DFT results

1. Ca3Co2Ga7 [Cmmm]: r²SCAN DOS(E_F) 0.35 per eV per atom
2. AgAlSbS4 [Imma]: r²SCAN shear modulus of elasticity 20.9 GPa, Young's modulus (Y) 57.2 GPa, Poisson's ratio 0.37, D_calc 4.33 g/cm3, bulk modulus 72.6 GPa, universal elastic anisotropy index 1.2
3. SrAu2SiSe4 [I222]: r2SCAN+rVV10 formation enthalpy -0.78 eV atom⁻¹
4. CaPd4Al6 [P-6m2]: r²SCAN ε_2^inter(3 eV) 7.7, ε_2^inter(5 eV) 6.1